## S substituting for Mo at the coincidence interface of tetragonal MoSi2(110) with Ti(0001), substituting on the most open Mo site, one solute atom per 0.71 nm², matched at 4:9 surface cells, rotated by 0.1°, Ti strained by 2.8% and 2.5%
r2SCAN meta-GGA results
remark: not checked against measurements; an idealized interface, with no sites tried inside the Ti
energy of the segregated solute minus that of the solute on a substitutional site in bulk MoSi₂: -4.69 eV

## an O vacancy near the interface of amorphous HfO2 on amorphous InGa3Zn2O8, 4.0 Å into the amorphous InGa3Zn2O8 from interface 2, at a site bonded to 1 Ga + 3 In
HISS results
remark: one site in one model; a metastable level in HSE06; the glass itself may hold the carrier; the defect moves or rebonds away from this site; includes a wider rearrangement of the stack; not converged with the cell's size; the same calculation in HSE06 missed its lab check
thermodynamic transition level ε(+1/0) relative to the valence band maximum of amorphous InGa₃Zn₂O₈: 3.26 eV

## the reaction SiI3CH3* → SiI2CH3* + I* on Cu(111)
optB88-vdW//rev-vdW-DF2 results
remark: the same calculation in rev-vdW-DF2 missed its lab check
activation energy (Ea) relative to the adsorbed reactant state: 0.08 eV
energy of the activated complex relative to the reactant in the gas phase: -0.86 eV

## unsupported (112̄0) slab of corundum-type α-Ga₂O₃ (space group R3̄c) containing 5 cation layers, indices in the a, b, c = 5.0, 5.0, 13.4 Å setting, adsorbate-free
one-shot HSE06 on r2SCAN+rVV10 orbitals and geometries results
remark: not checked against measurements
surface energy γ (mean of both faces): 1.4 J/m^2
energy relative to the bulk β (C2/m) phase: 414.8 meV per cation
energy of the crystal that it was cut from relative to the bulk β (C2/m) phase: 72.4 meV per cation

## rutile MgF2 (P42/mnm), As on Mg's site
DD-RSH-CAM results
remark: a charge may not be stable; the host's gap may be too wide
transition level ε(3−/4−) measured from the VBM: 12.92 eV
transition level ε(3−/4−) measured down from the CBM: 1.29 eV

## interstitial H in a-InGaZnO₄ at a reduced density of 4.75 g/cm³, 168-atom model no. 7, EF = E_CBM, chemical potential from ½H₂
DD-PBE0 results
remark: a learned potential made the glass; not checked against measurements
formation energy of the energetically most favourable site, charge +1: -0.45 eV
defect formation energy at the lowest-energy site (q = -1, only the hydride counted for q = -1): -0.34 eV

## S-site Hf in free-standing 2H-MoS₂ single layer
rev-vdW-DF2 results
remark: a lower bound, as the guest's own compounds aren't counted; not checked against measurements
Mo-rich formation energy for charge state q = 0, with hafnium supplied from its hcp metal: 1.37 eV
S-rich formation energy for charge state q = 0, with hafnium supplied from its hcp metal: 2.71 eV

## OH-terminated α-Al₂O₃(0001) with a bridging-OH coverage of 15.3 per nm², reaction O-H* + HfI4 → O-HfI3* + HI (first ligand exchange), periodic surface cell, 1.37 nm²
RPBE//r2SCAN+rVV10 results
remark: not checked against measurements
reaction energy from separated reactants to separated products: -0.18 eV
overall reaction energy at the best site found, separated reactants to separated products: -0.54 eV
reaction energy ΔE, separated reactants → adsorbed products (before desorption): -0.17 eV
energy required to desorb the gaseous product: -0.01 eV

## metallic rhodium (Rh) (Fm3̄m), Cl interstitial defect (Clᵢ), at 1 bar Cl₂, assuming no compound formation
PBEsol on rescaled r2SCAN geometries results
remark: not checked against measurements; the small cell strains the interstitial, raising its energy
log₁₀ ceq (dissolved Cl atoms per host atom, T = 100 °C): -77.5
log₁₀ ceq (dissolved Cl atoms per host atom, T = 400 °C): -45.3
log₁₀ ceq (dissolved Cl atoms per host atom, T = 800 °C): -30.2

## gas-phase ion-pair formation e⁻ + Ti(NH2)2(NMe2)2 → Ti(NH2)2(NMe2)⁺ + NMe2⁻ + e⁻
r2SCAN-D4//ωB97X-D3(BJ) results
remark: not checked against measurements
thermodynamic threshold energy at 0 K: 8.68 eV

## CH₃C(CH₂)(CH₃)NH₂* → CH₃C(CH)(CH₃)NH₂* + H* on Ru(0001)
harmonic transition-state theory on r2SCAN+rVV10//rev-vdW-DF2 results
remark: the same calculation in rev-vdW-DF2 missed its lab check on barriers
log10 of the rate constant of the forward reaction in s⁻¹ at 200 °C: 10.3
log10 of the rate constant of the forward reaction in s⁻¹ at 300 °C: 10.9
log10 of the rate constant of the forward reaction in s⁻¹ at 400 °C: 11.2
300 °C reverse rate constant per site at unit coverages, log10(k/s⁻¹): 6.3

## ZrO₂:Ce (Pca2₁, Ce on 6.25% of cation sites), ε = +2% (biaxial), (111) film, Zr₃₀Ce₂O₆₄ SQS supercell, uniform P reversal, spacer and polar layers trading places
r2SCAN meta-GGA results
remark: the same calculation in r2SCAN+rVV10 missed its lab check; real films switch at far lower fields
intrinsic coercive field from the maximum slope of the switching path, forward: 5.6 MV/cm
intrinsic coercive field from max. dE/dP along the path, backward switching: 5.6 MV/cm

## the gas-phase ion-pair formation e⁻ + ZrCpCl → ZrCl⁺ + Cp⁻ + e⁻
ωB97M-V//ωB97X-D3(BJ) results
remark: not checked against measurements
thermodynamic threshold energy at 0 K: 9.72 eV

## ZrO₂:Ti (Pca2₁, Ti on 6.25% of cation sites), +2% biaxially strained (001) film, disorder represented by a single Zr₃₀Ti₂O₆₄ SQS, concerted polarization flip via Pbcm as the oxygens pass between cations from one side of their plane to the other
r2SCAN+rVV10 results
remark: this method missed its lab check; real films switch at far lower fields
intrinsic coercive field from the maximum slope of the switching path, forward: 13.2 MV/cm
intrinsic coercive field from max. dE/dP along the path, backward switching: 13.2 MV/cm

## bare Mo(110) versus amorphous Si3N4 with 4.3 F and 4.3 NH per nm², initial uptake of MoCl5 after the inhibitor aniline (100 Pa; a layer with a one-molecule gap in each cell wherever it stays), precursor at 10 Pa
transition-state theory on r2SCAN+rVV10 (no better than guessing on published processes) results
remark: this method missed its lab check on sticking probabilities; first steps on ideal surfaces, not a film's selectivity; one patch of a glass that a learned potential made; the limits are for a further step that takes 1 s or no time; the slab has a lower form; this approach missed its lab check on selectivity; uptake on Mo(110) may be too high
lower limit of log10 of the uptake rate on Mo(110) over that on fluorinated Si3N4 (250 °C): 0.5
lower limit of log10 of the uptake rate on Mo(110) over that on fluorinated Si3N4 (400 °C): 1.3
lower limit of log10 of the uptake rate on Mo(110) over that on fluorinated Si3N4 (550 °C): 1.8
upper limit of log10 of the uptake rate on Mo(110) over that on fluorinated Si3N4 (250 °C): 3.7
upper limit of log10 of the uptake rate on Mo(110) over that on fluorinated Si3N4 (400 °C): 3.8
upper limit of log10 of the uptake rate on Mo(110) over that on fluorinated Si3N4 (550 °C): 3.9

## tantalum monophosphide (TaP) (I4₁md), free-standing (112) slab, 1.74 nm thick,, Ta-terminated upper face, dissimilar lower face, 16 atomic layers
RPBE on rescaled r2SCAN geometries results
remark: functionals differ widely on its moments
electronic density of states at the Fermi energy, N(EF): 0.388 states/(eV atom)

## indium zinc oxide (amorphous, 1 In per 1 Zn), O atom (neighbours Zn at 1.91 Å (which has 4 O), Zn at 1.97 Å (3 O), In at 2.18 Å (5 O), In at 2.48 Å (6 O); 3.02 Å from the defect) at interstitial H (charge -1; as H on metal; nearest metals Zn at 1.6 Å, Zn at 1.8 Å, In at 2.6 Å, In at 2.8 Å and Zn at 3.2 Å)
LAK ΔSCF on r2SCAN geometries results
remark: not checked against measurements; a learned potential made the glass; usually not the lowest form at this charge; includes a lasting rearrangement of the glass; without the cell's charged background, about 0.2 eV higher per unit of positive charge
O 1s XPS binding energy shift vs. the mean over O atoms in the defect-free film: 0.16 eV

## vanadium disilicide (VSi₂) (P6₂22), Hᵢ migration, highest saddle point on the [001] migration path, H adjacent to 1 V and 3 Si
r2SCAN meta-GGA results
net Bader charge of hydrogen: -0.77 e
QTAIM atomic basin volume of H: 4.2 Å^3

## bcc Mo symmetric tilt Σ9 (221)/[11̄0] GB with Ag solute, replacing Mo at the most compressed boundary site, coverage of one solute atom per 0.89 nm²
r2SCAN meta-GGA results
remark: this method missed its lab check
solute binding energy relative to a substitutional site in bulk Mo, negative if bound: -0.98 eV

## a shorted capacitor of polar (Pca21) Hf0.5Zr0.5O2 (111) between Ru(0001) electrodes, 6 cation planes thick, ordered alloy, hcp Ru strained to fit the film, abrupt single-domain model, polarization counted from cubic fluorite, with 1/2 O removed and 1/2 F added for each outermost cation at its top interface, polarized away from the top interface
r2SCAN+rVV10 results
remark: not checked against measurements
normal component of the electric field within the film (negative if directed against the polarisation): 3.0 MV/cm

## aqueous cleavage of the Si-C bond of Si(OH)2-CH2 in the ring Si(OH)2CH2(SiH2CH2)2 (a cluster model of SiC or SiCO) by F⁻, microsolvated by 3 extra waters, 1 mol/L etchant, associative route
r2SCAN-D4/SMD//B3LYP-D4 results
remark: this method missed its lab check; the change with temperature is unreliable
log10 k (Eyring, per bond, k in s⁻¹, 80 °C, 1 M etchant): -9.1

## amorphous mixed oxide of indium, gallium and zinc in the atomic proportions 10:1:1, O atom (bonded to 2 In and 1 Ga; 3.02 Å from the defect) at interstitial H (charge -1; as a hydroxyl; nearest metals In at 2.6 Å, In at 2.6 Å, In at 2.8 Å, In at 2.9 Å and In at 3.0 Å)
r2SCAN meta-GGA results
remark: not checked against measurements; a learned potential made the glass; it may ionize in a larger cell; metals trap two of the electrons, and in HSE06 such forms are almost never as stable as charge +1; includes a lasting rearrangement of the glass; without the cell's charged background, about 0.2 eV higher per unit of positive charge; with the core hole its sign may differ
O 1s binding energy shift in the initial-state approximation, relative to the O mean in the pristine film: 0.45 eV
initial-state oxygen 1s core-electron binding energy minus that of the same atom without the defect: 0.28 eV

## the gas-phase ion-pair formation e⁻ + SiHFBr2 → SiHFBr⁺ + Br⁻ + e⁻
CCSD(T)//ωB97X-D3(BJ) results
remark: not checked against measurements
thermodynamic threshold energy at 0 K: 8.68 eV

## tetragonal P4mm PbZr₀.₅Ti₀.₅O₃(001) ferroelectric capacitor with Ag(001) electrodes under short-circuit boundary conditions, 17 cation planes thick, ending in (Zr,Ti)O2, ordered alloy, fcc Ag strained to fit the film, abrupt single-domain model, planes counted from the interface that the polarization points away from
r2SCAN+rVV10 results
remark: not checked against measurements
average Bader charge of the cations in cation plane 7: 2.46 e
average Bader charge of the cations in cation plane 8: 1.40 e
average Bader charge of the cations in cation plane 9: 2.46 e
average Bader charge of the cations in cation plane 10: 1.40 e
average Bader charge of the cations in cation plane 11: 2.46 e
average Bader charge of the cations in cation plane 12: 1.40 e

## boron–carbon neutral-atom pair in isolation, classical trajectories on the repulsive branch of the lowest potential curve found, at the stated c.m. energy
scalar-relativistic MP2 results
remark: not checked against measurements; less sure, as one determinant describes the pair poorly
momentum-transfer cross section at 100 eV: 1.05 Å²
momentum-transfer cross section at 300 eV: 0.449 Å²
momentum-transfer cross section at 1000 eV: 0.156 Å²
momentum-transfer cross section at 3000 eV: 0.0469 Å²

## Si-Si bond cleavage in SiH(OSiH₃)(SiH₃)-SiH₃ (a cluster model of the native oxide on silicon) by OH⁻ in aqueous solution, microsolvated by 3 extra waters, 1 mol/L etchant, associative route
LC-ωPBE-D3(BJ)/SMD//B3LYP-D4 results
remark: this method missed its lab check; the change with temperature is unreliable; rough, as its top isn't a saddle
log10 k (Eyring, per bond, k in s⁻¹, 80 °C, 1 M etchant): 5.6

## gaseous WO2H⁻, singlet, anion of: hydridodioxotungsten
ωB97X-D3(BJ) results
remark: a ground state's spin is unsure
harmonic wavenumber of normal mode 1 of 6 in order of increasing frequency: 117 cm^-1
harmonic wavenumber of normal mode 2 of 6 in order of increasing frequency: 272 cm^-1
harmonic wavenumber of normal mode 3 of 6 in order of increasing frequency: 617 cm^-1
harmonic wavenumber of normal mode 4 of 6 in order of increasing frequency: 935 cm^-1
harmonic wavenumber of normal mode 5 of 6 in order of increasing frequency: 987 cm^-1
harmonic wavenumber of normal mode 6 of 6 in order of increasing frequency: 1752 cm^-1

## TaCp(CO)4 adsorbed on Si-terminated TaSi2(10-12)
rev-vdW-DF2 results
remark: this method missed its lab check; the surface itself rearranges
ΔE_ads (negative for stable adsorption): -1.18 eV
formation energy taking Ta(s), CH₄(g), H₂O(g) and H₂(g) as the reference states: 11.79 eV

## (110) surface of Os₂Al₃-type Ru₂Al₃ after random deposition of 16.1 O atoms per nm² and annealing, mean of 2 realizations, slab cross-section 155 Å²
LAK + Boltzmann transport results
remark: the same calculation in r2SCAN missed its lab check on pure metals; a lower electronic state was found but not used
drift-momentum loss fraction 1 − p on electron scattering (specular = 0): 0.852
Δρ·d per surface, thick-film limit, averaged over current directions: 43.72 μΩ cm nm
thickness-normalised excess resistivity Δρ·d for one surface of a thick film, current in the [11̄0] direction: 27.71 μΩ cm nm
thickness-normalised excess resistivity Δρ·d for one surface of a thick film, current in the [001] direction: 59.75 μΩ cm nm

## gas-phase reaction Zr(OH)(OMe)3 → Zr(OH)(OMe)2 + OMe
a collision-limit estimate on ωB97M(2)//PBE0-D3(BJ) results
remark: not checked against measurements
upper bound on log10(k∞/s⁻¹) at 200 °C: -32.7
upper bound on log10(k∞/s⁻¹) at 300 °C: -23.5
upper bound on log10(k∞/s⁻¹) at 400 °C: -17.1

## sinoite (disilicon dinitride oxide), Mn interstitial defect (Mnᵢ)
r2SCAN with HSE06 band edges results
remark: a lower state may be missing; less sure for a partly filled d or f shell; a charge may not be stable; the host's gap may be too narrow
transition level ε(1−/2−) measured from the VBM: 6.02 eV
transition level ε(1−/2−) measured down from the CBM: 0.60 eV

## H-containing amorphous SiBCN (8 at.% H, simulated as Si₂₈B₂₄N₅₄C₈H₁₀), reaction Si-N + H2 → Si-H + H-N of one molecule with one Si-N bond, site: one bond selected for low TS energy, length: 1.82 Å, attacked Si neighbours: 4 N, leaving N neighbours: 1 B + 2 Si, angles to the bond at N: 78°, 136°
r2SCAN+rVV10 results
remark: this method missed its lab check on reaction energies; the glass is a bond-switching model; other bonds change too; this glass's gap and easiest reactions may be those of defects; the molecule splits at another bond first
ΔG of reaction at 25 °C, 1 bar per gas: 1.01 eV
ΔG of reaction at 400 °C, 1 bar per gas: 1.55 eV
ΔG of reaction at 900 °C, 1 bar per gas: 2.30 eV